{"compound": "low-density a-InGaZnO4 (ρ = 4.75 g/cm³)", "system": "O atom (bonded to 1 In and 2 Ga; 2.92 Å from the defect) at interstitial H (charge -1; as H on metal; nearest metals Ga at 1.5 Å, In at 3.0 Å, Ga at 3.2 Å, Ga at 3.4 Å and Ga at 3.5 Å)", "method": "LAK on r2SCAN geometries", "remark": "such values missed their lab check; a learned potential made the glass; usually not the lowest form at this charge", "¹⁷O quadrupole coupling C_Q (eQV_zz/h) [MHz]": 5.98}